Computed values

| compound | space group | method | remark | maximum zone-center phonon frequency (no LO-TO splitting) [cm-1] |
|---|---|---|---|---|
| tetragonal Mn<sub>2</sub>AlPt | P4/mmm, #123 | DFT (PBEsol) | not the ground state; without LO-TO splitting | 329 |